Calculations on the 99Ru Mössbauer effect in CrRuIr2 (Pmm2) with r²SCAN yield an isomer shift against Ru metal (Ru) of -0.06 mm/s, a quadrupole coupling (Ru) of 0.18 mm/s, a field gradient Vzz (Ru) of 2.28 ×10²¹ V/m² and a field gradient's asymmetry (Ru) of 0.54.

Calculations on Li6FeO4 (P42/nmc) with r2SCAN+U yield a Curie Weiss temperature of -1.5 K.

Calculations on C12H12N4O8P2Zn2 (P21/c) with r2SCAN+rVV10 yield a formation energy of -0.69 eV/atom.

Calculations on Sr2PdAgP2 (P-6m2) with r²SCAN yield a unscreened plasma energy of free electrons of 3.70 eV, a least unscreened plasma energy over polarisations of 0.16 eV, a lowest plasmon of 1.55 eV, a width of clear window above plasmon of 0.04 eV, a sunlight absorbed by an opaque piece of 57 % and a daylight through a 10 nm film of 49 %.

With r²SCAN, we obtain for Sr2Pt3Ga4Al (P-4m2) a density of 8.89 g/cm³.

Calculations on AmTa2O7 (C2/m) with r²SCAN yield a magnetisation of 0.48 T.

Calculations on Mn3Ga4 (C2/m) with r²SCAN yield a nearest neighbours (Mn–Ga) of 2.53 Å and a nearest neighbours (Mn–Mn) of 2.68 Å.

Calculations on Mg3ZrNi4 (P4/mmm) with r²SCAN yield a states at the Fermi level of 0.44 per eV per atom.

With r2SCAN+rVV10, we obtain for CsSbBr6 (C2/m) a mean electron effective mass of 0.51 m_e.

With r²SCAN, we obtain for NbNi7Pt4 (P-1) a formation energy of -0.19 eV/atom.

With HSE06, we obtain for Rb2KU2O7 (Cmcm) a calculated least direct gap of 2.84 eV.

Calculations on mullite-type Bi2Ga4O9 with r²SCAN yield an electrons per atom (filled shells, Ga 4p) of 0.8, a band centre from the valence band top (filled shells, Ga 4p) of -3.29 eV, an electrons per atom (filled shells, O 2p) of 5.0 and a band centre from the valence band top (filled shells, O 2p) of -2.17 eV.

Calculations on La2NiIr4P3 (P-4m2) with r²SCAN yield a site moments (Ni) of 0.47 μB.

With HSE06, we obtain for Ag2PdBr4 (Cmce) a calculated band gap of 1.65 eV.

With r2SCAN+U+rVV10, we obtain for molybdenum tribromide (MoBr3) (P63/mcm) a mean electron effective mass of 2.10 m_e.

Calculations on Ti8C3As2N3 (P-3m1) with r²SCAN yield a colour CIELAB (L*) of 77, a colour CIELAB (a*) of 4, a colour CIELAB (b*) of 7 and a colour CIELAB (C*) of 8.